Simulation summary

GGA-PBEsol predicts that AuMg2Ba (R3m) (remark: without LO-TO splitting) has a highest optical phonon frequency at Γ of 276 1/cm.
GGA-PBEsol gives Ga3PdSr2 (P-6m2) (remark: without LO-TO splitting) a highest optical phonon frequency at Γ of 219 1/cm.
GGA-PBEsol predicts that PtTiBa (P4/nmm) (remark: without LO-TO splitting) has a highest optical phonon frequency at Γ of 264 1/cm.
PET-OMAD-S (machine-learned potential) gives Al2Ag2Y (P4/nmm) (remark: without LO-TO splitting) a highest optical phonon frequency at Γ of 335 1/cm.
GGA-PBEsol predicts that Sr3Al2O6 (I4/mmm) (remark: without LO-TO splitting) has a highest optical phonon frequency at Γ of 719 1/cm.
PET-OMat-S (machine-learned potential) predicts that PdCoSi (P4/nmm) (remark: without LO-TO splitting) has a highest optical phonon frequency at Γ of 402 1/cm.
GGA-PBEsol gives Mo3Nb2Ti (P4/mmm) (remark: without LO-TO splitting) a highest optical phonon frequency at Γ of 275 1/cm.
PET-OMat-S (machine-learned potential) predicts that ZnAgAu2 (P4/mmm) (remark: without LO-TO splitting) has a highest optical phonon frequency at Γ of 160 1/cm.
PET-OMat-S (machine-learned potential) gives HgCdMgS3 (Imm2) (remark: without LO-TO splitting) a highest optical phonon frequency at Γ of 331 1/cm.
GGA-PBEsol gives In2AgNi (Imm2) (remark: without LO-TO splitting) a highest optical phonon frequency at Γ of 237 1/cm.
EAM (force field) gives PtPd2Ag6 (C2/m) (remark: without LO-TO splitting) a highest optical phonon frequency at Γ of 189 1/cm.
GGA-PBEsol predicts that MgPb4S4Se (Imm2) (remark: without LO-TO splitting) has a highest optical phonon frequency at Γ of 265 1/cm.
GGA-PBEsol predicts that PtZr3N (Cmcm) (remark: without LO-TO splitting) has a highest optical phonon frequency at Γ of 494 1/cm.
PET-OMat-S (machine-learned potential) predicts that TaRuRhGe (I-4m2) (remark: without LO-TO splitting) has a highest optical phonon frequency at Γ of 216 1/cm.
GGA-PBEsol gives PdIrLa2 (P4/mmm) (remark: without LO-TO splitting) a highest optical phonon frequency at Γ of 151 1/cm.
PET-MAD-S 1.6 (machine-learned potential) gives Mo3V (Immm) (remark: without LO-TO splitting) a highest optical phonon frequency at Γ of 250 1/cm.
PET-OMat-S (machine-learned potential) predicts that InRh4Mg5 (P4/mmm) (remark: without LO-TO splitting) has a highest optical phonon frequency at Γ of 319 1/cm.
PET-MAD-S 1.6+D3(BJ) (machine-learned potential) gives AuNaI3 (C2/m) (remark: without LO-TO splitting) a highest optical phonon frequency at Γ of 202 1/cm.
GGA-PBEsol predicts that CuSrO6I (P312) (remark: without LO-TO splitting) has a highest optical phonon frequency at Γ of 680 1/cm.
PET-OMat-S (machine-learned potential) predicts that Ti2WRh (P4/mmm) (remark: without LO-TO splitting) has a highest optical phonon frequency at Γ of 315 1/cm.
PET-OMat-S (machine-learned potential) predicts that Cu2NiCo2 (R-3m) (remark: without LO-TO splitting) has a highest optical phonon frequency at Γ of 273 1/cm.
PET-OMat-S (machine-learned potential) predicts that Ti2CrRh (P4/mmm) (remark: without LO-TO splitting) has a highest optical phonon frequency at Γ of 315 1/cm.
GGA-PBEsol gives AgCaSr (I4mm) (remark: without LO-TO splitting) a highest optical phonon frequency at Γ of 156 1/cm.
PET-OMAD-S (machine-learned potential) predicts that Ga8Pt6Ge (R-3) (remark: without LO-TO splitting) has a highest optical phonon frequency at Γ of 226 1/cm.
PET-MAD-S 1.6 (machine-learned potential) predicts that Al3Pt2La2Mg (Cm) (remark: without LO-TO splitting) has a highest optical phonon frequency at Γ of 310 1/cm.
SevenNet-l3i5+D3(BJ) (machine-learned potential) gives Al2CO (I-42d) (remark: without LO-TO splitting) a highest optical phonon frequency at Γ of 756 1/cm.
PET-MAD-S 1.6 (machine-learned potential) gives MgZrRhIn (F-43m) (remark: without LO-TO splitting) a highest optical phonon frequency at Γ of 280 1/cm.
GGA-PBEsol predicts that SrBa2B2O6 (C2/m) (remark: without LO-TO splitting) has a highest optical phonon frequency at Γ of 1219 1/cm.
PET-MAD-S 1.6 (machine-learned potential) predicts that Ti2PdZn (I4/mmm) (remark: without LO-TO splitting) has a highest optical phonon frequency at Γ of 289 1/cm.
MACE-MPA-0 (machine-learned potential) predicts that MgAuP (P3m1) (remark: without LO-TO splitting) has a highest optical phonon frequency at Γ of 303 1/cm.
PET-OMat-S (machine-learned potential) gives FeCo4Ni4 (I4/mmm) (remark: without LO-TO splitting) a highest optical phonon frequency at Γ of 268 1/cm.
MACE-MPA-0 (machine-learned potential) gives Co2Pd2Ni (I4mm) (remark: without LO-TO splitting) a highest optical phonon frequency at Γ of 232 1/cm.